Within PBEsol on HSE06 geometries, a C_N center in wurtzite aluminum nitride (P63mc) (q = +2, S = 1/2, approximate Cs symmetry) (remark: this charge is never the stable one; the ground state is unsure) is found to have a total spin population on the Al atoms of 0.16 electrons, a total spin population on the C atoms of 0.54 electrons and a total spin population on the N atoms of 0.30 electrons.
Within PBEsol on HSE06 geometries, a V_O center in theta-alumina (S = 1/2 center of charge -1 and roughly Cs symmetry, on the O site coordinated by 3 Al at 1.79 Å on average) is found to have a total spin population on the Al atoms of 0.63 electrons and a total spin population on the O atoms of 0.37 electrons.
Within hybrid DFT (HSE06), the Cu_i–Al_Si pair in quartz (silica) (P3221) (charge state -1, total spin 1/2, approximate point group C2) (remark: this charge is never the stable one) is found to have a total spin population on the Al atoms of 0.00 electrons, a total spin population on the Cu atoms of 0.32 electrons, a total spin population on the O atoms of 0.44 electrons and a total spin population on the Si atoms of 0.24 electrons.